Calculated properties

MgTi3N in #221 was studied in mBEEF, where its mean atomic volume equals 14 Å^3/atom.
NbTi3Sb2P2 in P3m1 was studied in DFT-HSE06, where its mean atomic volume equals 18 Å^3/atom.
Within DFT-HSE06, PtPdAgSb in #216 is found to have a mean atomic volume of 17 Å^3/atom.
LiAlS2 in #156 was studied in DFT (LDA), where its mean atomic volume equals 17 Å^3/atom.